crystal & symmetry & theory & calculated band gap [eV] \\
\hline
ScAl3N4 & Amm2 & MN15-L & 3.35 \\